With r2SCAN, we obtain for vanadium on the Al site in Al7BN8 (Cm) (an ordered alloy, on the 4b site with 4 N neighbours at a mean 1.90 Å) a distance from the V atom to its nearest neighbour, N (charge -1) of 2.04 Å, a displacement of the V atom from the lattice site (charge -1) of 0.24 Å, a distance from the V atom to its nearest neighbour, N (charge -2) of 2.04 Å and a displacement of the V atom from the lattice site (charge -2) of 0.30 Å.